Computed values

* reaction P2* → 2 P* on Ru/Si-terminated CsCl-type RuSi(110): rev-vdW-DF2 stretched P–P distance of the dissociating bond in the transition state 3.54 angstrom, magnitude of the TS imaginary frequency with the slab atoms held fixed 124 cm^-1, net Bader charge of the adsorbate at the transition state -0.62 e, ZPE correction to E_a,fwd -0.01 eV
* splitting of molecularly adsorbed P2 into 2 P adatoms on Al/Co-terminated CoAl(110): rev-vdW-DF2 (remark: the saddle has no imaginary mode on a rigid slab) stretched P–P distance of the dissociating bond in the transition state 3.39 angstrom, net Bader charge of the adsorbate at the transition state -1.33 e, ZPE correction to E_a,fwd -0.01 eV
* reaction P2* → 2 P* on Al-terminated γ-TiAl(110): rev-vdW-DF2 stretched P–P distance of the dissociating bond in the transition state 3.96 angstrom, magnitude of the TS imaginary frequency with the slab atoms held fixed 99 cm^-1, net Bader charge of the adsorbate at the transition state -3.18 e, ZPE correction to E_a,fwd -0.02 eV
* the reaction P2* → 2 P* on Al/Sc-terminated Al3Sc(111): rev-vdW-DF2 stretched P–P distance of the dissociating bond in the transition state 3.53 angstrom, magnitude of the TS imaginary frequency with the slab atoms held fixed 55 cm^-1, net Bader charge of the adsorbate at the transition state -3.01 e, ZPE correction to E_a,fwd -0.01 eV